Zr6MnBi2 (#189) was studied in r2SCAN+rVV10, where its width of the spectral range with hyperbolic behavior equals 0.00 eV, its C* (CIE L*C*h) equals 6, its lightness in CIE L*a*b* colour space equals 77, its a* value equals 1, its CIELAB b* equals 6 and its minimum principal-axis plasma energy ħω_p,min equals 1.05 eV.
KNiGaF6 (P312) was studied in r2SCAN+U, where its density equals 3.48 g/cc and its energy above the lowest-energy combination of other phases equals 6 meV atom⁻¹.
InS (#194) was studied in DD-r2SCANH with spin-orbit coupling, where its excess of the smallest direct bandgap over the fundamental bandgap at the DD-r2SCANH level equals 0.00 eV.
Within AMSET without the carriers' screening of phonons (r2SCAN's bands fitted to HSE06's, with spin-orbit coupling), TaBO4 (I41/amd) is found to have a relative contribution of polar optical phonons to hole scattering in the pure crystal at 600 K of 99 %, a ratio of the maximum p-type power factor along the best axis to the worst-axis power factor at the same carrier concentration (AMSET, 600 K) of 1.6, a (S²σ)_max for hole doping along the highest-PF axis (AMSET, T = 600 K) of 4.2 μW/(cm K²), an AMSET electrical conductivity at 600 K for a hole concentration of 10¹⁹ cm⁻³ of 5 S/cm and a hole drift mobility μ computed using AMSET at a carrier density of 10¹⁹ cm⁻³ and 600 K of 3 cm2/V·s.
Within HSE06, CsNdHgSe3 (#63) (remark: 4f moments left out) is found to have a magnetic moment per atom of 0.00 μ_B/atom.
Within BSE on r2SCAN, Pr2TiO5 (Pnma) is found to have an O K-edge linear dichroism of 3.20 Mb and an energy of the first O K-edge peak below the conduction band minimum (BSE) of 1.7 eV.
Al2GeS (#122) was studied in r2SCANh, where its static dielectric constant κ equals 11.7.
Within r2SCAN, Tb4PtZn3 (P4/mmm) is found to have a ΔH_f of -0.64 eV per atom.
Within r2SCAN+U with independent particles and r2SCAN+U's gap, at long wavelengths, MgMo2O4 (#227) is found to have a long-wavelength birefringence in the independent-particle approximation of 0.009 and an index of refraction n(λ → ∞) at the independent-particle level of 2.14.
Si(CN2)2 (#224) was studied in r2SCAN+rVV10, where its magnetic moment per atom equals 0.00 μ_B/atom.
Pd2InTe (#187) was studied in r2SCAN, from the optical spectrum, where its plasma frequency of the conduction electrons equals 4.62 eV.
InAl7N8 (Cm) was studied in r2SCANh, where its ΔH_f equals -1.42 eV per atom.